We ran LDA on Cd8SSe7 (space group Pm) (sheared by +1.5% between the [100] and [010] axes) and found that its nearest-neighbor distance averaged over all atoms is 2.581 Å, its shortest Cd nearest-neighbour distance is 2.510 Å and its d_max from Cd to its first coordination shell is 2.619 Å.
We ran PBE on Al4P3As (space group R3m) (sheared by +4.5% between the [1-100] and [0001] axes) and found that its nearest-neighbor distance averaged over all atoms is 2.390 Å, its shortest Al nearest-neighbour distance is 2.384 Å and its d_max from Al to its first coordination shell is 2.475 Å.
We ran PBEsol on umangite (Cu3Se2) (+2.25% biaxial (001) strain at constant perpendicular cell length) and found that its nearest-neighbor distance averaged over all atoms is 2.455 Å, its shortest Se nearest-neighbour distance is 2.435 Å and its d_max from Se to its first coordination shell is 2.536 Å.
When a sheet of SnTe (+0.75% uniaxial strain in its plane, at right angles to a shortest lattice vector) is calculated with PBEsol, the nearest-neighbor distance averaged over all atoms is 2.884 Å, the thickness between the outermost atoms is 3.131 Å, the shortest Sn nearest-neighbour distance is 2.884 Å, the d_max from Sn to its first coordination shell is 3.180 Å and the in-plane transverse strain is -0.409 %.
We ran r²SCAN on Cd2SbTaAs4 (space group Pmm2) (on the lattice of Zn2SbTaAs4) and found that its nearest-neighbor distance averaged over all atoms is 2.484 Å and its average distance from the Cd site to its 4 nearest neighbors is 2.565 Å.
We ran r²SCAN on Co4GeSi3 (space group R3) (+1.5% biaxial strain in the (0001) plane, other dimensions held) and found that its nearest-neighbor distance averaged over all atoms is 2.319 Å, its shortest Ge nearest-neighbour distance is 2.343 Å and its d_max from Ge to its first coordination shell is 2.794 Å.
When CsGeBrI2 (space group Pm) (in the unit cell of CsGeClI2) is calculated with PBEsol, the nearest-neighbor distance averaged over all atoms is 2.971 Å and the mean first-shell distance at the Br site is 2.573 Å.
We ran PBE on Au2TiMoO6 (space group P4/mmm) (in the unit cell of Ag2TiMoO6) and found that its nearest-neighbor distance averaged over all atoms is 2.062 Å and its average distance from the Au site to its 12 nearest neighbors is 2.777 Å.